Calculated properties

formula  space group  theory  remark  ΔE (vs. P41212 phase) [meV per atom]
SiO$_2$  I4$_1$/amd, tetragonal  LDA  -  51.58
α-quartz GeO$_2$  P3$_1$21, trigonal  AM05  doubtful: it includes the strain energy of another functional's geometry  0.45
β-SnF2  P212121  GGA-PBEsol  -  0.01